formula, system, method, remark, orientationally averaged ε∞
"Ge/Sn co-substituted ZrO2 (monoclinic, P21/c) with cation fractions of 3.12% and 3.12%, respectively", "0 GPa, Zr30GeSnO64 quasirandom supercell, single configuration", HSE06, not checked against measurements, 4.48
monoclinic (P21/c) HfO2 with Al on 6.25% of the cation sites and H on 3.12% of the anion sites, "stress-free, one quasi-random Hf30Al2O62H2 cell", HSE06, not checked against measurements, 4.22